cyclo[C(CH2CH3)CH2CH2CH2CH] adsorbed on Ir(100) / rev-vdW-DF2 / shortest bond from adsorbate C to surface Ir 2.14 Å / longest C-C bond length within the adsorbate 1.54 Å / C-H bond length within the adsorbate 1.15 Å